Computed values

Q: What does ωB97M-V//ωB97X-D3(BJ) give for the gas-phase reaction SiHBrI₂⁻ → SiHBrI⁻ + I (remark: not checked against measurements)?
A: The fragmentation energy at 0 K is 1.58 eV.

Q: What does ωB97M-V//ωB97X-D3(BJ) give for the gas-phase dissociation SiF3(SMe)⁺ → SiF3⁺ + SMe (remark: not checked against measurements)?
A: The fragmentation energy at 0 K is 3.29 eV.

Q: What does ωB97M-V//ωB97X-D3(BJ) give for the gas-phase dissociation ZnMe(tBu)⁺ → ZnMe + tBu⁺ (remark: not checked against measurements)?
A: The fragmentation energy at 0 K is 1.41 eV.

Task: estimate the ωB97M-V//ωB97X-D3(BJ) result for MoOCl(OH)⁻(g) → MoOCl(g) + OH⁻(g) (remark: not checked against measurements).
Answer: fragmentation energy at 0 K 4.55 eV

Task: estimate the ωB97M-V//ωB97X-D3(BJ) result for the gas-phase dissociation Hf(CH2Ph)Cl3⁻ (rearranged) → HfCl3 + CH2Ph⁻ (remark: not checked against measurements).
Answer: fragmentation energy at 0 K 3.20 eV

Task: estimate the ωB97M-V//ωB97X-D3(BJ) result for the gas-phase dissociation In(NHMe)⁺ → In⁺ + NHMe (remark: not checked against measurements).
Answer: fragmentation energy at 0 K 1.18 eV

Task: estimate the ωB97M-V//ωB97X-D3(BJ) result for the gas-phase dissociation Ir(OMe)2⁺ → Ir(OMe) + OCH3⁺ (rearranged) (remark: not checked against measurements).
Answer: fragmentation energy at 0 K 3.17 eV

Task: estimate the ωB97M-V//ωB97X-D3(BJ) result for the gas-phase dissociation WF6(PMe3)⁻ (in loosely held pieces) → WF5(PMe3) + F⁻ (remark: not checked against measurements).
Answer: fragmentation energy at 0 K 3.42 eV

Q: What does ωB97M-V//ωB97X-D3(BJ) give for the gas-phase dissociation WO2(OEt)2⁻ → WO2(OEt)⁻ + OEt (remark: not checked against measurements; a structure keeps a stray imaginary mode)?
A: The fragmentation energy at 0 K is 3.41 eV.

Q: What does ωB97M-V//ωB97X-D3(BJ) give for the gas-phase dissociation CuI2⁺ → CuI + I⁺ (remark: not checked against measurements; the double hybrid and the other functionals disagree; includes a large, rough spin-orbit shift; a ground state's spin is unsure)?
A: The fragmentation energy at 0 K is 3.15 eV.

Task: estimate the ωB97M-V//ωB97X-D3(BJ) result for GeI⁺ formation from gaseous GeI₂⁺ by neutral loss of I (remark: not checked against measurements).
Answer: fragmentation energy at 0 K 0.78 eV

Task: estimate the ωB97M-V//ωB97X-D3(BJ) result for the gas-phase dissociation SiMeCl⁻ → SiMe⁻ + Cl (remark: not checked against measurements).
Answer: fragmentation energy at 0 K 4.66 eV

Q: What does ωB97M-V//ωB97X-D3(BJ) give for the gas-phase fragmentation of the rearranged RuH₂⁺ cation to RuH⁺ and atomic hydrogen (remark: not checked against measurements; a ground state's spin is unsure)?
A: The fragmentation energy at 0 K is 3.53 eV.

Q: What does ωB97M-V//ωB97X-D3(BJ) give for the gas-phase dissociation HfI(NMe2)3⁻ → Hf(NMe2)3⁻ + I (remark: not checked against measurements; the ion is at best metastable; a dipole-bound anion wouldn't show in this basis)?
A: The fragmentation energy at 0 K is 3.92 eV.

Q: What does ωB97M-V//ωB97X-D3(BJ) give for the gas-phase dissociation TiCl(OH)⁺ → Ti(OH)⁺ + Cl (remark: not checked against measurements)?
A: The fragmentation energy at 0 K is 4.12 eV.

Task: estimate the ωB97M-V//ωB97X-D3(BJ) result for the gas-phase reaction MoF₅Cl⁻ → MoF₄Cl + F⁻ (remark: not checked against measurements).
Answer: fragmentation energy at 0 K 4.41 eV

Task: estimate the ωB97M-V//ωB97X-D3(BJ) result for the gas-phase dissociation In(tBu)2⁺ → In(tBu) + tBu⁺ (remark: not checked against measurements).
Answer: fragmentation energy at 0 K 1.80 eV

Task: estimate the ωB97M-V//ωB97X-D3(BJ) result for the splitting of Y(NH₂)₃⁺ in vacuum into neutral Y(NH₂)₂ and the NH₂ cation (remark: not checked against measurements).
Answer: fragmentation energy at 0 K 7.27 eV

Task: estimate the ωB97M-V//ωB97X-D3(BJ) result for Mg(NH₂)⁺ formation from gaseous MgF(NH₂)⁺ by neutral loss of F (remark: not checked against measurements).
Answer: fragmentation energy at 0 K 4.11 eV

Task: estimate the ωB97M-V//ωB97X-D3(BJ) result for the gas-phase dissociation Zr(OiPr)2⁻ → Zr(OiPr)⁻ + OiPr (remark: not checked against measurements).
Answer: fragmentation energy at 0 K 5.25 eV

Task: estimate the ωB97M-V//ωB97X-D3(BJ) result for the gas-phase dissociation FeCl2(CO)⁺ → FeCl2⁺ + CO (remark: not checked against measurements).
Answer: fragmentation energy at 0 K 1.18 eV

Task: estimate the ωB97M-V//ωB97X-D3(BJ) result for the gas-phase dissociation GeMe3(acac)⁻ → GeMe3 + acac⁻ (acac: acetylacetonato) (remark: not checked against measurements; the ion is at best metastable).
Answer: fragmentation energy at 0 K 0.63 eV

Task: estimate the ωB97M-V//ωB97X-D3(BJ) result for the gas-phase dissociation thd⁺ (rearranged) → (CH3)3CC(O)CHCO + tBu⁺ (parent molecule: the neutral radical of the 2,2,6,6-tetramethyl-3,5-heptanedionato ligand) (remark: not checked against measurements).
Answer: fragmentation energy at 0 K 1.44 eV

Task: estimate the ωB97M-V//ωB97X-D3(BJ) result for the gas-phase dissociation Mo(PhEt)(CO)3⁺ → Mo(PhEt)(CO)2⁺ + CO (PhEt: ethylbenzene) (remark: not checked against measurements; far from the other functionals).
Answer: fragmentation energy at 0 K 1.73 eV